First-principles data

A (10-10) slab of trigonal ordered AlIn0.5Ga0.5O3 (space group P-3m1) (10.9 Å film) was studied in revPBE (remark: doubtful: it includes the strain energy of another functional's geometry), where its surface energy γ equals 0.89 J/m^2.